Simulation summary

transition-state theory on ωB97M-V//r2SCAN+rVV10 run on α-cristobalite SiO2(101) surface with 2.4 trimethylsiloxy groups/nm² and 2.4 OH/nm², etch step (*O)Si(CH3)3 + SF4(g) → (*O)SiF(CH3)2 + CH3(SF3)(g) (SF4 replacing CH3), 1.63 nm² cell (remark: r2SCAN+rVV10 missed its lab check on barriers; a lower path may exist) finished: log10 of the rate in s⁻¹ at which a free site reacts over the barrier with the gas at 1 Torr, 25 °C = -34.2, log10 of the rate in s⁻¹ at which a free site reacts over the barrier with the gas at 1 Torr, 250 °C = -19.3, log10 of the rate in s⁻¹ at which a free site reacts over the barrier with the gas at 1 Torr, 600 °C = -11.2, log10 of the kinetic constant in s⁻¹ for the adsorbed molecule passing over the barrier at 25 °C = -27.4, log10 of the kinetic constant in s⁻¹ for the adsorbed molecule passing over the barrier at 250 °C = -10.6, log10 of the kinetic constant in s⁻¹ for the adsorbed molecule passing over the barrier at 600 °C = -1.7
transition-state theory on r2SCAN+rVV10 run on clean Si(001) 2×1, reaction Si2H6(g) → Si2H5* + H* (dissociative adsorption) at neighbouring atoms of two dimers in one row (bare Si and bare Si), 2.36 nm² cell (remark: this method missed its lab check on barriers) finished: decadic logarithm of the rate per available site in 1/s, from the gas phase over the barrier, at 1 Torr and 400 °C = 4.4, decadic logarithm of the rate per available site in 1/s, from the gas phase over the barrier, at 1 Torr and 600 °C = 3.6, decadic logarithm of the rate per available site in 1/s, from the gas phase over the barrier, at 1 Torr and 800 °C = 3.2, decadic logarithm of the rate per available site in 1/s, from the gas phase over the barrier, at 1 Torr and 1000 °C = 2.9, log10[k(400 °C)/s⁻¹], starting from the adsorbed state = 10.8, log10[k(600 °C)/s⁻¹], starting from the adsorbed state = 10.9